According to r2SCAN, chlorine on the aluminum sublattice at the (113)[1-10] symmetric tilt CSL boundary (Σ = 11) in the L1_2 phase of Al3Sc (substituting on the most compressed Al site, one solute atom per 1.11 nm²) (remark: not checked against measurements) has an E_seg relative to a substitutional site in bulk Al3Sc (negative if bound) of -0.42 eV.